DFT results

We ran r²SCAN on orthorhombic barium dititanate (BaTi$_{2}$O$_{5}$) [No. 62] and found that its electronic permittivity is 4.37, its ionic permittivity is 14.4, its refractive index is 2.09, its birefringence is 0.036, its reflectance below the gap is 0.125 and its electronic polarisability is 13.9 Å³ per formula unit.